crystal  symmetry  system  functional  calculated E_gap [eV]
TiRuO3  R3c  -3% biaxial strain in the (0001) plane  DFT (PBEsol)  0.2